[r2SCAN ΔSCF on r2SCAN+rVV10 geometries] SiO2(101) (α-cristobalite, single SiOH: 4.9 nm⁻²), C atom (in C12H15HfO; bonded to 3 C and Hf; one of 2 alike) of the adsorbed product of the step O-Hf(MeCp)2(OMe)* + H2O + H2O → O-Hf(MeCp)2(OH)* + MeOH + H2O (earlier: Hf(MeCp)2Me(OMe) binds at O-H and loses Me as CH4), θ = 0.61 nm⁻² (remark: its lab check passed, but had no case like this; the product may have lower forms): C 1s XPS peak position on a binding-energy scale zeroed at the adsorbate-free surface's vacuum level and calibrated with one measured line = 290.51 eV